| Compound | Case | Method | Remark | Activation energy for molecular desorption from the Arrhenius equation at 250 °C [eV] | lg(k_des/s⁻¹), molecular desorption, T = 150 °C | lg(k_des/s⁻¹), molecular desorption, T = 250 °C | lg(k_des/s⁻¹), molecular desorption, T = 350 °C |
|---|---|---|---|---|---|---|---|
| amorphous SiO2 with 4.1 OH per nm² | trimethylaluminium adsorbed on a full inhibitor layer of bis(dimethylamino)dimethylsilane (bound by SiMe2(NMe2)2 + H* → SiC4H12N* + C2H7N; 2.1 per nm²), less one molecule per cell,, 1.45 nm² cell | transition-state theory on HSE06-D3(BJ)//r²SCAN+rVV10 | not checked against measurements; one patch of a glass that a learned potential made; the reference layer relaxed to a lower form; the slab has a lower form; with estimated vibrations | 1.11 | 4.4 | 7.0 | 8.7 |